First-principles data

Calculations on gaseous Zr(iPr)3 (name: triisopropylzirconium) with ωB97M-V//ωB97X-D3(BJ) (remark: not checked against measurements) yield an adiabatic ionisation energy to the rearranged cation of 4.77 eV.

Calculations on gaseous CoCl(CO)3 (name: tricarbonylchlorocobalt) with CCSD(T)//ωB97X-D3(BJ) (remark: not checked against measurements; a large triples correction; a ground state's spin is unsure) yield an AIE of 8.55 eV.

With PBE0-D3(BJ)//ωB97X-D3(BJ), we obtain for gaseous TaF4(NiPr2) (name: (diisopropylamido)tetrafluorotantalum) (remark: not checked against measurements; the ion is at best metastable) an AIE of 8.28 eV.

With ωB97M-V//ωB97X-D3(BJ), we obtain for gaseous Pt(CO)(py) (name: carbonyl(pyridine)platinum) (remark: not checked against measurements) an AIE of 7.23 eV.

Calculations on gaseous TeMe(NiPr2) (name: (diisopropylamido)(methyl)tellurium) with B2GP-PLYP-D3(BJ)//ωB97X-D3(BJ) (remark: not checked against measurements; the ion is at best metastable) yield an AIE of 6.81 eV.

With B2GP-PLYP-D3(BJ)//ωB97X-D3(BJ), we obtain for gaseous SeH(NiPr2) (name: (diisopropylamido)hydridoselenium) (remark: not checked against measurements; the ion is at best metastable) an AIE of 7.18 eV.

Calculations on gaseous SiMe2(hfac) (name: (hexafluoroacetylacetonato)dimethylsilicon) with ωB97M-V//ωB97X-D3(BJ) (remark: not checked against measurements) yield an AIE of 7.06 eV.

With ωB97M-V//ωB97X-D3(BJ), we obtain for gaseous Co(CF3)(CO)3 (name: tricarbonyl(trifluoromethyl)cobalt) (remark: not checked against measurements; a ground state's spin is unsure) an AIE of 7.62 eV and a vertical electron affinity EA_v of 1.38 eV.

With CCSD(T)//ωB97X-D3(BJ), we obtain for gaseous InCl(NEt2) (name: chloro(diethylamido)indium) (remark: not checked against measurements; the ion is at best metastable) an AIE of 6.89 eV.

With CCSD(T)//ωB97X-D3(BJ), we obtain for gaseous TiCl4(PH3) (name: tetrachloro(phosphine)titanium) (remark: not checked against measurements; DFT may falsely share the charge between the ion's pieces) a first adiabatic ionization energy (cation fragmented but still loosely held together) of 9.39 eV.

With r2SCAN-D4//ωB97X-D3(BJ), we obtain for gaseous ZnCl2 (name: zinc dichloride) (remark: not checked against measurements; this method's vertical and adiabatic electronic energies are in an impossible order, so at least one is poor) an AIE of 11.25 eV.

Calculations on gaseous P(iPr)3 (name: triisopropylphosphine) with ωB97M-V//ωB97X-D3(BJ) (remark: not checked against measurements) yield an AIE of 7.28 eV.